With r2SCAN+rVV10, we obtain for a surface Ge atom (bonded to 5 O; 1.5 Å below the surface's top heavy atom; one of 6 alike) of bare rutile GeO2(110) a shortest Ge–O bond of 1.80 Å and a length of the longest germanium–oxygen bond of 1.87 Å.